According to harmonic transition-state theory on r2SCAN+rVV10//rev-vdW-DF2, TiBr$_4$* + SiH$_3$* → TiBr$_3$* + SiH$_3$Br* on the Si/Ti-terminated C54-TiSi$_2$(131) surface, Miller indices referred to axes a < b < c (remark: the same calculation in rev-vdW-DF2 missed its lab check on barriers; a lower path, on which other bonds change too, may exist) has a lg(k$_f$/s⁻¹) at 200 °C, site-normalised, unit coverages of -0.8, a lg(k$_f$/s⁻¹) at 300 °C, site-normalised, unit coverages of 1.6, a lg(k$_f$/s⁻¹) at 400 °C, site-normalised, unit coverages of 3.3 and a log10 k$_b$ (s⁻¹ per site, unit coverages) at 300 °C of 4.2. At the DFT-r2SCAN level, an O atom (bonded to 1 Ga and 3 Zn; to 1 In, 1 Ga and 2 Zn without the defect; 1.94 Å from the defect) at an O vacancy with two H 3.6 and 3.9 Å away (charge +2; as one H on metal and a hydroxyl; the missing O was bonded to 1 In and 3 Zn; the metals nearest to the vacant site are Zn at 1.7 Å, Zn at 2.2 Å, Zn at 2.2 Å, In at 2.5 Å and Zn at 3.0 Å) in amorphous In-Ga-Zn oxide (In:Ga:Zn = 2:1:3) (remark: such values missed their lab check; a learned potential made the glass) shows a nuclear quadrupole coupling constant C_Q of ¹⁷O of 2.18 MHz and an asymmetry parameter η of the electric field gradient tensor of 0.41. At the r2SCAN+rVV10 level, a gain peak (mostly the antisymmetric C-H stretch of CH2 bonded to two C) in the infrared difference spectrum (after less before, reacting groups only, field normal to the surface, 20 cm-1 line width) of the step O-H* + SiMe3(NC4H8) → O-SiMe2(NC4H8)* + CH4 on alpha-cristobalite SiO$_2$ (101) surface carrying 4.9 × 10¹⁴ single silanols/cm² (in-plane cell area of 1.6 nm²) (remark: not checked against measurements; the product may have lower forms) shows a gain in integrated IR intensity per cell, taken as that of one line of matching height of 28 km/mol. According to r2SCAN+rVV10, the reaction Si-O + CH3OH → Si-OCH3 + H-O of one molecule with one Si-O bond in amorphous silicon oxycarbide with 9% C and no H (modelled as Si42C10O64) (at one 1.66 Å bond picked as typical, with the attacked Si bonded to 3 O and 1 C, and the leaving O to 2 Si at an angle of 129° to the bond) (remark: the glass is a bond-switching model) has a ZPE correction to the energy of the unreacted molecule next to the bond (relative to the free gas and bare glass) of 0.05 eV, a zero-point energy correction to the transition-state energy relative to the free gas and the empty glass of -0.02 eV and a ZPE correction to the reaction energy (from the gas-phase molecule and pristine glass) of 0.09 eV. According to r2SCAN with half a core hole, an O atom (neighbours Zn at 2.11 Å (which has 4 O), In at 2.14 Å (6 O), In at 2.23 Å (5 O), In at 2.26 Å (5 O)) in a-InZnO (In:Zn = 1:1) (non-defective cell, melt-quench realization 7, spectrum broadened by 1 eV, photon energies calibrated using the experimental ZnO peak) (remark: such values missed their lab check; a learned potential made the glass) has a rising-edge energy at 0.25 Mb in the O K-edge absorption spectrum of 531.20 eV, an O K-edge XAS centroid (528–548 eV) of 538.27 eV, a X-ray absorption peak energy E$_p$ (O K edge, 1st of 3 peaks) of 533.8 eV, an O K-edge NEXAFS peak energy (2nd peak out of 3) of 537.6 eV and an O K-edge absorption peak energy (3rd of 3 peaks) of 546.1 eV. At the DFT-r2SCAN level, an unsupported (100) film with a thickness of 0.73 nm, made of PtAl (space group No. 198) (6 atomic planes, top and bottom both Al/Pt-terminated, each 0.92 Å from the next Al/Pt layer inward as cut, ordered overlayer of 4.2 F adatoms per nm² on the upper surface) (remark: not checked against measurements) shows a fluorine adsorption energy ΔE$_{ads}$ per adatom (referenced to ½ F$_2$, negative if favorable, without zero-point correction) of -4.11 eV. At the r2SCAN+rVV10 level, one Fe atom on free-standing monolayer 1H-MoSe2 with a vacancy of one Mo and all its six Se neighbours (where it lands) (remark: this method missed its lab check) shows a magnitude of z relative to the sheet midplane of 0.38 Å. At the r2SCAN on HSE06 geometries level, an In-on-Hf substitution (InHf) in o-hafnia (space group No. 29) (charge +1, spin 1, about C1 symmetry, nucleus: O with 3 Hf at 2.06 to 2.15 Å, 2.73 Å from the atom with the most spin) (remark: a lower, rearranged state exists; the electron may be partly the host's own) shows an eQV_zz/h at the ¹⁷O nucleus of 0.89 MHz and a Voronoi atomic spin population ρ of 0.062 electrons. At the DFT-r2SCAN level, one impact of a neutral 50 eV Ar atom on bare TiN(100) (incident along the normal, on a line that passes 0.63 Å from N at the top and 1.49 Å from Ti 0.2 Å below the top, slab at 0 K, at the moment of the greatest force on the projectile) (remark: not checked against measurements; one trajectory, not a mean) shows a potential energy referenced to the undisturbed surface and a distant projectile of 22.59 eV. According to PBEsol on r2SCAN+rVV10 geometries, a (111) BaTiO$_3$/BaZrO$_3$ perovskite SL (3 and 1 cation planes in turn, stress-free, space group Cm, pseudocubic axes a ≤ b ≤ c) (remark: not checked against measurements; functionals give different space groups) has an average BEC of Zr along a of 6.72 e, an avg. Zr Born effective charge (BEC, bb component) of 6.72 e, a mean Zr Born charge Z* parallel to the c axis of 6.63 e, an average BEC of O along a of -3.12 e, an avg. O Born effective charge (BEC, bb component) of -3.12 e and a mean O Born charge Z* parallel to the c axis of -3.03 e. According to HSE06+D3(BJ)//r2SCAN+rVV10, a 4-atom Fe cluster on bare rutile TiO2(110) (unreacted with the surface) (remark: the same calculation in r2SCAN+rVV10 missed its lab check; the program warned about an electronic state; depends on the slab's thickness) has a heaped or upright minus flat-lying energy difference of 0.38 eV. According to LAK on r2SCAN geometries, a Zn atom (bonded to 4 O; 3.03 Å from the defect) at interstitial H (charge -1; as H on metal; nearest metals In at 1.8 Å, In at 1.9 Å, Zn at 3.0 Å, In at 3.2 Å and Ga at 3.2 Å) in amorphous InGaZnO_x (In/Ga/Zn molar ratio 3/2/1) (remark: such values missed their lab check; a learned potential made the glass; usually not the lowest form at this charge; includes a lasting rearrangement of the glass) has a ⁶⁷Zn C_Q of 6.4 MHz.